DFT results

formula  case  method  shortest H–Ru distance between the molecule and the surface (H in the molecule, Ru in the surface) [Å]  elevation of the precursor's Hf above the highest non-hydrogen atom of the undisturbed layer [Å]  Q_Bader(adsorbate) [e]
clean Ru(0001)  tetrakis(dimethylamido)hafnium adsorbed on a full inhibitor layer of diethyl sulfide (bound by Et2S → C2H5S* + C2H5*; 2.5 per nm²), less one molecule per cell,, 1.57 nm² cell  r2SCAN+rVV10  2.09  1.3  -0.01